According to HSE, tellurium-site selenium (SeTe) in Ir1 La6 Te2 in P31m, no. 157 (1 in 6) has a substitution energy E_sub of -0.19 eV.